DFT results

r2SCANh run on BaPoO3 [Imma] finished: formation energy from the elements = -1.93 eV/atom
r2SCAN+U run on MnFe2TcO6 [R3] finished: formation energy from the elements = -1.79 eV/atom
r2SCAN run on Cr2AuC MAX phase finished: formation energy from the elements = 0.02 eV/atom
r2SCAN+rVV10 run on Rb2PdCr2Se4 [Fmmm] finished: formation energy from the elements = -0.91 eV/atom
PBEsol run on Cr2Mn2Fe2Si5 [Ibam] finished: formation energy from the elements = -0.43 eV/atom
r2SCAN+rVV10 run on HfRu2Te6 [Pnnm] finished: formation energy from the elements = -0.43 eV/atom
r2SCAN run on Cs2K2LiInSn3 [Cc] finished: formation energy from the elements = -0.36 eV/atom
r2SCAN run on NaSc3Ti5V6N15 [C2] finished: formation energy from the elements = -1.61 eV/atom
r2SCAN+rVV10 run on La3Nb5Se13 [C2/m], no spin finished: formation energy from the elements = -1.53 eV/atom
r2SCAN run on Rb2GeF6 [Cc] finished: formation energy from the elements = -2.83 eV/atom
r2SCAN run on Ti2FeCoSi [P1] finished: formation energy from the elements = -0.51 eV/atom
r2SCAN run on Si3B4 [C2/m] finished: formation energy from the elements = 0.02 eV/atom